[r2SCAN] Li3Ca4NbSi4 [P-43m], (210) surface (remark: may be polar): surface energy σ = 0.83 J m⁻²